r2SCAN meta-GGA run on underdense amorphous InGaZnO4 of density 5.24 g/cm³, O atom (neighbours Ga at 1.81 Å (which has 4 O), Ga at 1.89 Å (4 O), In at 2.18 Å (6 O); 2.69 Å from the defect) at an O vacancy (charge +1; the missing O was bonded to 2 Ga and 1 Zn; nearest metals Ga at 1.8 Å, Ga at 1.8 Å, Zn at 2.2 Å, Ga at 3.2 Å and In at 3.4 Å) (remark: a learned potential made the glass; this form is never the stable one in HSE06) finished: spin-up minus spin-down s-electron count in the atomic PAW sphere = 0.006 electrons, np↑ − np↓ within the atomic PAW sphere = 0.059 electrons